Formula & Space group & Method & Computed VBM–CBM gap [eV] \\
\hline
tetragonal Fr$_2$NbSeICl$_4$ & I4mm, No. 107 & hybrid DFT (HSE06) & 2.12 \\
NaScTiPbO6 & R3 & PBEsol+U & 2.33 \\